Computed values

We ran DFT (r2SCAN) on Zn$_{3}$N$_{2}$ (trizinc dinitride) in C2/m, no. 12 and found that its ⟨γ⟩_Wulff is 0.68 J/m2, its surface area fraction of the dominant form on the equilibrium crystal shape is 39 %, its degree of flatness of the equilibrium particle shape is 1.18, its Wulff shape elongation is 1.04, its sphericity of the Wulff shape is 0.84 and its formation energy E$_{f}$ of 5 nm NPs is 0.083 eV atom⁻¹.

We ran r2SCAN+rVV10 on NaSr2YCu2Zn2 in P-6m2 and found that its ⟨γ⟩_Wulff is 0.52 J/m2, its surface area fraction of the dominant form on the equilibrium crystal shape is 54 %, its degree of flatness of the equilibrium particle shape is 2.78, its Wulff shape elongation is 1, its sphericity of the Wulff shape is 0.79 and its formation energy E$_{f}$ of 5 nm NPs is -0.030 eV atom⁻¹.

When KCa$_{4}$Hg$_{2}$TlC$_{16}$ in P$\bar{3}$m1, no. 164 is calculated with r2SCAN+rVV10, the ⟨γ⟩_Wulff is 0.69 J/m2, the surface area fraction of the dominant form on the equilibrium crystal shape is 71 %, the degree of flatness of the equilibrium particle shape is 4.99, the Wulff shape elongation is 1 and the sphericity of the Wulff shape is 0.61.

When Sc$_{7}$C$_{2}$O$_{6}$ in R$\bar{3}$m, no. 166 is calculated with DFT (r2SCAN), the ⟨γ⟩_Wulff is 0.67 J/m2, the surface area fraction of the dominant form on the equilibrium crystal shape is 66 %, the degree of flatness of the equilibrium particle shape is 4.12, the Wulff shape elongation is 1, the sphericity of the Wulff shape is 0.64 and the formation energy E$_{f}$ of 5 nm NPs is -2.702 eV atom⁻¹.

We ran DFT (r2SCAN) on KThPt$_{4}$ in F$\bar{4}$3m, no. 216 (face: (1 0 0)) (remark: with most of the surface rearranged) and found that its ⟨γ⟩_Wulff is 0.93 J/m2, its surface area fraction of the dominant form on the equilibrium crystal shape is 58 %, its degree of flatness of the equilibrium particle shape is 1, its Wulff shape elongation is 1, its sphericity of the Wulff shape is 0.93 and its formation energy E$_{f}$ of 5 nm NPs is -0.637 eV atom⁻¹.

When Y$_{7}$SnN$_{7}$ in P4/mmm, no. 123 is calculated with DFT (r2SCAN), the ⟨γ⟩_Wulff is 0.55 J/m2, the surface area fraction of the dominant form on the equilibrium crystal shape is 65 %, the degree of flatness of the equilibrium particle shape is 3.85, the Wulff shape elongation is 1, the sphericity of the Wulff shape is 0.66 and the formation energy E$_{f}$ of 5 nm NPs is -1.656 eV atom⁻¹.

When pyrochlore gadolinium hafnate is calculated with DFT (r2SCAN) (remark: with most of the surface rearranged), the ⟨γ⟩_Wulff is 1.33 J/m2, the degree of flatness of the equilibrium particle shape is 1, the Wulff shape elongation is 1, the sphericity of the Wulff shape is 0.93 and the formation energy E$_{f}$ of 5 nm NPs is -3.656 eV atom⁻¹.

We ran DFT (r2SCAN) on WIr$_{4}$Pb in I4/mmm, no. 139 and found that its ⟨γ⟩_Wulff is 0.70 J/m2, its surface area fraction of the dominant form on the equilibrium crystal shape is 78 %, its degree of flatness of the equilibrium particle shape is 7.34, its Wulff shape elongation is 1, its sphericity of the Wulff shape is 0.53 and its formation energy E$_{f}$ of 5 nm NPs is 0.048 eV atom⁻¹.

When CsSe$_{4}$S$_{5}$ in P$\bar{1}$, no. 2 is calculated with r2SCAN+rVV10, the ⟨γ⟩_Wulff is 0.22 J/m2, the surface area fraction of the dominant form on the equilibrium crystal shape is 28 %, the degree of flatness of the equilibrium particle shape is 1.2, the Wulff shape elongation is 1.35, the sphericity of the Wulff shape is 0.84 and the formation energy E$_{f}$ of 5 nm NPs is -0.173 eV atom⁻¹.

When CsRu$_{2}$P$_{2}$ in I4/mmm, no. 139 (face: (0 0 1)) is calculated with DFT (r2SCAN), the ⟨γ⟩_Wulff is 0.71 J/m2, the surface area fraction of the dominant form on the equilibrium crystal shape is 55 %, the degree of flatness of the equilibrium particle shape is 3.41, the Wulff shape elongation is 1, the sphericity of the Wulff shape is 0.74 and the formation energy E$_{f}$ of 5 nm NPs is -0.581 eV atom⁻¹.

When KCuO$_{2}$ (potassium cuprate(III)) in Pnma, no. 62 is calculated with r2SCAN+U, the ⟨γ⟩_Wulff is 0.23 J/m2, the surface area fraction of the dominant form on the equilibrium crystal shape is 64 %, the degree of flatness of the equilibrium particle shape is 3.06, the Wulff shape elongation is 3.75, the sphericity of the Wulff shape is 0.55 and the formation energy E$_{f}$ of 5 nm NPs is -1.063 eV atom⁻¹.

When KSc$_{20}$As$_{16}$Te$_{8}$ in P$\bar{3}$m1, no. 164 is calculated with DFT (r2SCAN), the ⟨γ⟩_Wulff is 0.25 J/m2, the surface area fraction of the dominant form on the equilibrium crystal shape is 70 %, the degree of flatness of the equilibrium particle shape is 5.48, the Wulff shape elongation is 1, the sphericity of the Wulff shape is 0.57 and the formation energy E$_{f}$ of 5 nm NPs is -1.390 eV atom⁻¹.